ordered Sn0.5Ge0.5 [F-43m]
functional: LAK
formation enthalpy: 0.0 eV/atom

YInAl2As4 [P4/mmm]
functional: PBE
calculated bandgap energy: 0.0 eV

LaNaO6Ti2 [Amm2], shear strain of +3.6% between the [010] and [001] directions
functional: PBE
average nearest-neighbour interatomic distance: 2.038 angstrom
distance from titanium to the closest atom in its first coordination shell: 1.854 angstrom
maximum distance from Ti to its first-shell neighbors: 2.143 angstrom

ordered Hf0.5Zr0.5O2 [I41/a]
functional: SevenNet-l3i5+D3(BJ) (machine-learned potential)
average volume per atom: 11 Å3/atom

t-O2Zr
functional: r2SCAN
effective mass of electrons: 0.84 m_e

BCoN2 [P-6m2]
functional: LDA
remark: doubtful: it relaxed to a cell whose proportions differ from the given one's by over 8%
formation enthalpy: -0.3 eV/atom

Pb4S2SeTe [Pm]
functional: optB86b-vdW
average volume per atom: 30 Å3/atom

ordered SnS0.25Se1.75 [P3m1], at the lattice parameters of Mo4SSe7
functional: PBE+D3(BJ)
average nearest-neighbour interatomic distance: 2.737 angstrom
⟨d_NN⟩ (Sn site, 6-fold coordination): 2.829 angstrom

CuNiZn2 [Pmmm], (010) biaxial strain, ε = -2.4%
functional: PET-OMat-S (machine-learned potential)
remark: without LO-TO splitting
maximum zone-center phonon frequency (no LO-TO splitting): 233 1/cm

B2 MnNi
functional: PBE
K_0: 148 GPa

Li8O6V [R-3], at the lattice parameters of Li8HfO6
functional: PBE
remark: doubtful
DOS near E_F (about ±0.4 eV): 0.235 states/eV per atom
spin polarization P close to the Fermi level: 99.33 %

BiGaGeS4 [R3m]
functional: LDA
average volume per atom: 20 Å3/atom